Task: estimate the r2SCAN with HSE06's shift result for 15.6Ta$_{2}$O$_{5}$–84.4TeO$_{2}$ glass (mol%) (remark: a learned potential made the glass).
Answer: computed Tauc gap 3.77 eV and refractive index at 633 nm 2.172

Q: What does r2SCAN with HSE06's shift give for 46.1TiO$_{2}$–21.2La$_{2}$O$_{3}$–32.7HfO$_{2}$ glass (mol%) (remark: a learned potential made the glass)?
A: The computed Tauc gap is 4.39 eV and the refractive index at 633 nm is 2.153.